First-principles data

With LAK on r²SCAN geometries, we obtain for an O atom (bonded to 2 Ga and 1 Zn at 1.82 to 1.98 Å) in amorphous InGaZnO4 with a low mass density of 5.24 g cm⁻³ (defect-free, melt-quenched sample 3) (remark: such values missed their lab check; a learned potential made the glass) a C_Q(¹⁷O) of 4.25 MHz.